Simulation summary

Calculations on the FeB-type hafnium monosilicide(100) surface (t_film = 6.8 Å) with rVV10 (remark: doubtful: it includes the strain energy of another functional's geometry) yield a surface energy per unit area of 2.6 J/m^2.

Calculations on the aluminum(001) surface (t_film = 8.1 Å) with SevenNet-0 (machine-learned potential) yield a surface energy per unit area of 0.7 J/m^2. Measurements on Al (Fm-3m) find a mean surface energy of 0.98 J/m² (solid-vapor surface).

Calculations on the L10 NiFe(101) surface in P4/mmm (t_film = 12.3 Å) with revPBE (remark: doubtful: it includes the strain energy of another functional's geometry) yield a surface energy per unit area of 2.0 J/m^2.

With DFT (PBEsol), we obtain for the Ga2NP(11-20) surface in P3m1 (t_film = 5.3 Å) a surface energy per unit area of 0.7 J/m^2.